Calculated properties

At the DFT-HSE06 level, Co4Rh2O9 (P-3c1) shows a theoretical electronic band gap of 2.71 eV.

At the DD-RSH-CAM with spin-orbit coupling level, BaCa2O3 (P-3m1, no. 164) shows a theoretical electronic band gap of 5.21 eV.